Computed values

TiSeTe in P-3m1, -2% (0001) biaxial strain; PBE+D3(BJ); volume 23.1 Å³/atom
ordered PbSe0.75Te0.25 in P4mm; rev-vdW-DF2; volume 30.8 Å³/atom
ordered Cd0.5Zn0.5Se in P-4m2, +3% (001) biaxial strain; r2SCAN+rVV10; mean electron mass 0.10 m_e
ScLa3N in Pm-3m; PBEsol; volume 26.3 Å³/atom